First-principles data

r²SCAN predicts that O at a vacancy of Os near Os on Al's site in tetragonal Os2Al3 [#139] (replacing one 4e Al atom) has an O offset from the closest perfect-lattice Os site of 1.31 angstrom.